Computed values

[optB88-vdW on rev-vdW-DF2 geometries] adsorbate-free MgO(100), ordered monolayer of the amine C6H7N (R-NH2 → RNH2*, R = phenyl) (remark: not checked against measurements; a small difference, which magnifies errors): energy change per molecule added on taking the packing density from 3.25 to 3.79 per nm² (negative if energy is released) = -0.9 eV
[r2SCAN+rVV10 on r2SCAN geometries] Mo [Im-3m], cleavage through a sheet of Mg on Mo sites in the (100) plane, 2.52 Mg per nm² or 1 per 4 primitive cells of the plane, neutral cell, cut between atomic planes 1.58 Å apart (remark: not checked against measurements; r2SCAN probably overstates the clean faces' magnetism): rigid ΔW_sep per Mg atom (doped minus pure crystal) = -2.52 eV, σ_max of the rigid traction–separation curve (estimated at the r²SCAN peak position) = 39.8 GPa, estimated change in peak cohesive stress (σ_max − σ_max,pure)/σ_max,pure at the r2SCAN peak-traction opening = -10.7 %
[HSE06] β-N4Si3, complex of Al substituting for Si and B substituting for Si, charge -1, spin 1/2, about Cs symmetry, nucleus: B with 4 N at 1.59 to 1.63 Å, part of the defect, 1.63 Å from the atom with the most spin (remark: in a test radical the isotropic part was over 25% off the all-electron value): ¹¹B Fermi contact term A_iso = -18.6 MHz, b(¹¹B) (A∥ = a + 2b) = 2.17 MHz
[optB88-vdW//rev-vdW-DF2] reaction Ir(EtCp)(CO)2* → Ir(CO)2* + (EtCp)* on Ir(111) (remark: the same calculation in rev-vdW-DF2 missed its lab check; an adsorbate's ring lies on the surface, and has nearly left its metal): barrier height from the adsorbed reactant to the transition state = 0.43 eV